Calculated properties

GGA-PBEsol predicts that intermetallic SrNiCuAl in R3m has a cell volume per atom of 19.9 Å³ per atom.
SevenNet-l3i5 (machine-learned potential) predicts that lithium zirconium sulfide (Li₄ZrS₄) in I4̄2m has a cell volume per atom of 22.7 Å³ per atom.